Calculated properties

We ran r2SCAN shifted to the HSE06 gap on CuLa₂O₆Pt [P2₁/c, no. 14] and found that its refractive index n for 589 nm light polarised almost normal to the a–b plane is 2.72, its RI at 589 nm (vibration direction 7° from a) is 2.83 and its n (E ∥ b, λ = 589 nm) is 2.91.